Ta₃MoGa₂C₂ [P3m1]
functional: vdW-DF3-opt1
density of states within about 0.2 eV of the Fermi level: 0.446 states/eV per atom

TiCo₅ [Cmmm], (100) slab, 7.0 Å slab
functional: PBEsol
remark: doubtful
surface energy: 2.97 J/m²